First-principles data

orthorhombic CuIr2Sr2Si3 (No. 38); DFT-r2SCAN; bulk modulus: 111 GPa